Calculated properties

PBEsol with ACBN0's U's gives the potassium bismuth niobium oxide K₂BiNbO₆ (No. 26) a mean Hubbard parameter U for the p states of the most electronegative anion (ACBN0) of 7.7 eV. PBEsol with ACBN0's U's predicts that the beryllium chromium oxide Be₃CrO₆ (No. 113) has a mean Hubbard parameter U for the p states of the most electronegative anion (ACBN0) of 8.5 eV.